DFT results

formula & symmetry & method & remark & configurational energy relative to the ordered P6/mmm structure containing 60% unlike pairs [meV/atom] \\
\hline
hexagonal Pd3InSn2 & P63/mmc & revTPSS & doubtful: it includes the strain energy of another functional's geometry & 49.69 \\